First-principles data

a bilayer of H-MoSTe (S-Mo-Te from the bottom) midway between AbA BcB and AbA CaC stacking (site letters run upward through the stack, cations lowercase and anions uppercase) was studied in HSE06-D3(BJ) on r²SCAN+rVV10 geometries (remark: not checked against measurements; rough, as the gap is nearly or fully closed; sensitive to the layer spacing, which this method didn't relax), where its total energy relative to the AbA BcB configuration equals 44.56 meV per unit cell.
AbA AbA-stacked MoSSe bilayer with the lower layer ordered Se-Mo-S and the upper layer S-Mo-Se, from the bottom (biaxially strained by -4%, stacking written from the bottom layer up, anion sites capitalized) was studied in DFT (LDA) (remark: not checked against measurements), where its total energy relative to the AbA BcB configuration equals 64.55 meV per unit cell and its vdW gap d_vdW (atomic plane to atomic plane) equals 3.657 Å.